Calculated properties

Calculations on the W–Zr complex (WHf–ZrHf) in monoclinic HfO2 (charge 0, spin 1, about C1 symmetry, nucleus: Hf with 7 O at 2.04 to 2.24 Å, 3.4 Å from the atom with the most spin) with PBEsol on HSE06 geometries (remark: hardly checked against measurements for such a metal; the isotropic part lacks core polarization) yield an A_iso(¹⁷⁷Hf) of 7.38 MHz and a dipolar ¹⁷⁷Hf hyperfine coupling constant T (A∥ = a_iso + 2T) of 0.21 MHz.
Calculations on Ge on Si's site next to Sn on Si's site in α-quartz SiO2 (space group P3221) (charge -1, spin 1/2, about C1 symmetry, nucleus: O with 1 Si at 1.59 Å and 1 Sn at 2.02 Å, 2.02 Å from the atom with the most spin) with PBEsol on HSE06 geometries (remark: a lower, rearranged state exists; the sign means little, as η is near 1) yield an eQV_zz/h at the ¹⁷O nucleus of 3.65 MHz.